DFT results

crystal & space group & system & theory & remark & result \\
\hline
amorphous In-Ga-Zn-O (In:Ga:Zn = 1:4:1) & - & Ga atom (with a share of the trapped electrons; neighbours O at 1.88, 1.92 and 1.94 Å; nearest metal Ga at 2.56 Å; 1.84 Å from the defect) at an O vacancy holding one H (charge -1; as H on metal; the missing O was bonded to 3 Ga and 1 Zn; nearest metals Ga at 1.5 Å, Ga at 1.8 Å, Zn at 2.2 Å, Ga at 2.4 Å and Zn at 3.4 Å) & HSE06 ΔSCF on r2SCAN geometries & not checked against measurements; a learned potential made the glass; it may ionize in a larger cell; metals trap two of the electrons, and in HSE06 such forms are almost never as stable as charge +1; without the cell's charged background, about 0.2 eV higher per unit of positive charge & core-level Ga 2p binding-energy shift (relative to its element's mean in the defect-free film) -0.94 eV \\
H-covered Ge(001)-2×1 & - & reaction SnH4(g) + H* → SnH3* + H2(g) (exchange with a surface group; the two bonds swap partners) at a surface Sn atom next to Ge, 2.56 nm² cell & RPBE//r2SCAN+rVV10 & not checked against measurements & activation barrier (from the adsorbed state) 1.12 eV; transition-state energy (relative to the separated reactants) 1.31 eV; reverse barrier (from the adsorbed products) 1.89 eV; overall barrier (largest rise from any state to a later one, desorption included) 1.31 eV \\
reaction AlH3(N(CH3)3)* → AlH3* + N(CH3)3* on Rh(111) precovered with 2.5 Me-amd per nm² & - & 1.57 nm² cell, Me-amd: N,N'-dimethylacetamidinate & optB88-vdW//rev-vdW-DF2 & the same calculation in rev-vdW-DF2 missed its lab check on clean surfaces' barriers; no saddle, and the path may rise further & energy of the proposed path's top relative to the gas-phase reactant -1.97 eV \\
a single Au adatom on bare MgO(100) & - & - & r2SCAN+rVV10 & this method missed its lab check on metal adatoms & adsorption energy from the free atom (negative if bound) -1.343 eV \\
β-Si3N4 & P63/m & vanadium (V, which isn't a vacancy) on Si's site, charge -1, spin 1, about Cs symmetry, nucleus: N with 2 Si at 1.68 Å and 1 V at 1.88 Å, 1.88 Å from the atom with the most spin & HSE06 & - & isotropic ¹⁴N hyperfine coupling a -4.19 MHz; axial ¹⁴N hyperfine coupling b (A∥ = a + 2b) 0.25 MHz; quadrupole coupling eQVzz/h of ¹⁴N 1.29 MHz; field-gradient asymmetry η 0.49; net spin on the atom (in its Voronoi cell) 0.008 electrons; net s spin on the atom (in its PAW sphere) -0.003 electrons \\
the reactant complex of the gas-phase oxygen transfer Ru(cymene) + N2O → RuO(cymene) + N2 & - & triplet; cymene: p-cymene & r2SCAN-D4//ωB97X-D3(BJ) (ωB97X-V for some structures) & not checked against measurements & enthalpy at 298 K relative to the separated reactants -105.3 kJ/mol \\
Co & Fm-3m & adsorbed atomic F on the (111) surface, unreconstructed, with the B step (close-packed, with a triangular microfacet), on the vicinal (332) surface with terraces 11.3 Å wide, one F per 7.3 Å of step, with F at the step, bonded to 2 Co of the step's edge & r2SCAN+rVV10 on rescaled PBEsol geometries & not checked against measurements & energy relative to its best terrace site -0.49 eV \\
the reaction HfF2* → HfF* + F* on Si-terminated HfSi(210) (axes b < c < a) & - & - & harmonic transition-state theory on RPBE//rev-vdW-DF2 & the barrier may be too low, as DFT didn't follow the whole path & log10 of the forward rate constant in s⁻¹ (200 °C) -1.3; log10 of the forward rate constant in s⁻¹ (300 °C) 1.3; log10 of the forward rate constant in s⁻¹ (400 °C) 3.1; log10 of the backward rate constant in s⁻¹ (300 °C, per site at unit coverages) 5.6 \\
near-interface In vacancy at Al2O3 on In-terminated InP(001) & - & IF 1, upper cation-terminated (001) InP face against Al2O3, depth 1.2 Å in InP, NN: 2 O, 2 P & HSE06 & one site in one model; the defect moves or rebonds away from this site; includes a wider rearrangement of the stack; not converged with the cell's size; a charge may be bound only by the small cell; this method missed its lab check & effective correlation energy U (charge +2) -0.50 eV; effective correlation energy U (charge +1) 1.03 eV \\
hydroxylated wurtzite ZnO(0001), with 5.6 bridging OH per nm² & - & surface Zn atom (bonded to 3 O, and to C of the adsorbate; 1.0 Å below the adsorbate-free surface's top heavy atom) beside reacted ZnEt2 (split into C2H5Zn (on O) and C2H5 (on Zn)), coverage 0.92 per nm² & HSE06 ΔSCF on r2SCAN+rVV10 geometries & its lab check passed, but had no case like this; the slab has an unscreened polarization field; the slab's own field lowers the top's lines by roughly 0.2 eV against the substrate's; other products may be lower & core-level Zn 2p3/2 binding-energy shift (relative to the substrate's own line) -0.07 eV \\
rutile germanium(IV) oxide & - & As at the Ge position paired with As at the Ge position, charge 0, atom: As with 6 O at 1.77 to 1.89 Å, part of the defect & HSE06 ΔSCF on r2SCAN geometries & such values missed their lab check & core-level As 3d binding-energy shift (relative to As on Ge's site at charge +1) -0.85 eV \\
SiO2 on the basal planes of 4H-SiC & - & C atom (bonded to 1 C at 1.52 Å and 3 Si at 1.97 to 1.98 Å; 1.6 Å from the defect's centre; 5.9 Å into the 4H-SiC from the interface at the C face (000-1) of 4H-SiC) at a Si vacancy (charge +2; 6.4 Å into the 4H-SiC from the interface at the C face (000-1) of 4H-SiC) in a stack & r2SCAN ΔSCF on HSE06 geometries & atoms' shifts narrowly missed their lab check; one small model of the interface; atoms move off their sites & core-level C 1s binding-energy shift (relative to the same atom without the defect) 1.80 eV \\
HCOOH* → HCO* + OH* on N(CH3)2/Mo(110) (N(CH3)2 precoverage = 2.7 nm⁻²) & - & 1.12 nm² of surface per periodic cell & harmonic transition-state theory on rev-vdW-DF2 & this method missed its lab check on clean surfaces' barriers; any barrier to entering the layer is left out & log10 of the reaction probability per collision from the gas (300 °C, if the layer doesn't block it) 0.0 \\
bare GaP(110) & - & etch step *PH2 + *PH → *P + PH3(g) (PH3 forming from PH2 and a neighbouring PH; once the site has reacted with 3 HCl), 1.25 nm² cell & r2SCAN+rVV10 & not checked against measurements; the initial surface may have a lower form; the product's form varies between like surfaces & reaction energy (to the separated products) 2.28 eV; reaction energy (to the adsorbed products, before desorption) 1.25 eV \\
4H-carborundum & - & K at the C position, 4H phase, 1×10²⁰ defects/cm³ on C h sites, +1 charge state, spin moment 2 μ_B each, excluding scattering by free carriers & r2SCAN + T-matrix and Boltzmann transport & this method missed its lab check on dopants that give free carriers; leaves out scattering by the defect's spin or reorientation & mean phonon-defect scattering rate from the mass change alone (2 THz) 0.069 ns⁻¹; mean phonon-defect scattering rate from the mass change alone (3 THz) 0.39 ns⁻¹; mean phonon-defect scattering rate from the mass change alone (4 THz) 1.4 ns⁻¹; mean phonon-defect scattering rate from the mass change alone (6 THz) 12 ns⁻¹; mean phonon-defect scattering rate from the mass change alone (8 THz) 65 ns⁻¹; mean phonon-defect scattering rate from the mass change alone (12 THz) 28 ns⁻¹ \\
α-aluminum(III) oxide & - & N at the O position paired with Cl at the O position, charge +1, spin 1/2, about C1 symmetry, nucleus: Cl with 4 Al at 2.15 to 2.32 Å, part of the defect, 2.61 Å from the atom with the most spin & HSE06 & - & quadrupole coupling eQVzz/h of ³⁵Cl 13.9 MHz; field-gradient asymmetry η 0.74; net spin on the atom (in its Voronoi cell) 0.054 electrons; net s spin on the atom (in its PAW sphere) 0.004 electrons; net p spin on the atom (in its PAW sphere) 0.039 electrons; net d spin on the atom (in its PAW sphere) 0.005 electrons \\
monoclinic zirconium(IV) oxide & - & La at the Zr position, charge +2, spin 3/2, about C1 symmetry, nucleus: Zr with 7 O at 2.01 to 2.35 Å, 7.51 Å from the atom with the most spin & DD-PBE0 on HSE06 geometries & a lower, rearranged state exists; the isotropic part is numerically unsure by about 3 MHz; the isotropic part lacks core polarization & isotropic ⁹¹Zr hyperfine coupling a 4.54 MHz \\
a Ge dangling bond (backed by two Ge and one O) near the interface of GeO2 on Ge(001) & - & 0.9 Å into the Ge from interface 1, total charge 0, reaction: among the atoms of Ge-Cl + H2O, a step that breaks Ge-Cl and O-H and forms Ge-O, Ge-Cl, Ge-O and O-H & HSE06 & one path at one site in one model; a more direct path may be much lower; may include a change elsewhere in the stack; not checked against measurements & energy of the transition state relative to the neutral passivated site alone and H2O in the gas 0.68 eV \\
tetragonal (P42/nmc) Hf0.5Zr0.5O2 with N on 3.12% of the anion sites and compensating vacancies on 1.56% of the O sites & - & clamped to the polar phase's (111) plane at 0% biaxial strain, in its own lowest orientation, one quasi-random Hf16Zr16O61N2 cell & r2SCAN & not checked against measurements; the tetragonal cell is distorted, and is tetragonal only on average & calculated band gap (counting any defect levels) 4.18 eV \\
V_N–H complex near the Al2O3/GaN(0001) interface & - & 0.9 Å deep in GaN, interface 2, N-face (000-1) GaN/Al2O3 & HSE06 & one site in one model; includes a wider rearrangement of the stack; not checked against measurements & binding energy (positive if bound) relative to interstitial H 5.1 Å into the GaN (Fermi level at the CBM of GaN) 1.21 eV \\
amorphous In-Ga-Zn oxide (In:Ga:Zn = 5:1:6) & - & In atom (bonded to 5 O; 2.41 Å from the defect) at interstitial H (charge +1; as a hydroxyl; nearest metals In at 2.4 Å, Zn at 2.5 Å, In at 2.6 Å, In at 2.7 Å and In at 3.0 Å) & LAK on r2SCAN geometries & such values missed their lab check, which had only other elements; a learned potential made the glass & quadrupole coupling C_Q of ¹¹⁵In 48 MHz \\
niobium monoarsenide & I41md & free-standing (100) slab, 0.69 nm thick,, 4 atomic planes, ordered array of 2.4 F adatoms per nm² on the upper surface & r2SCAN & not checked against measurements & adsorption energy per F atom (against ½ F2, negative if bound, without zero-point energy) -5.18 eV \\
a-InGaZnO4 terminated by OH at an areal density of 6.9 nm⁻² & - & band of the O-H stretch of hydrogen-bonded OH bonded to Ga and In (the higher in wavenumber of 2 such; one mode per cell) at the reacting site before the step O-H* + O-SiH2(NEt2)* → (O)2SiH2* + HNEt2 (earlier: SiH2(NEt2)2 binds at O-H and loses NEt2 as HNEt2), cell covering 1.2 square nanometres & r2SCAN+rVV10 & such values missed their lab check in r2SCAN+rVV10; one small patch, and a learned potential made the glass; rough for a hydrogen-bonded group & anharmonic wavenumber (Morse estimate) 3165 cm-1 \\
antipolar orthorhombic (Pbca) Hf0.5Zr0.5O2 with Sr on 6.25% of the cation sites and compensating vacancies on 3.12% of the O sites & - & clamped to the polar phase's (001) plane at +2% biaxial strain, in its own lowest orientation, one quasi-random Hf15Zr15Sr2O62 cell & LDA & not checked against measurements & shortest edge of the pseudocubic cell 4.904 Å; middle edge of the pseudocubic cell 5.102 Å; longest edge of the pseudocubic cell 5.324 Å \\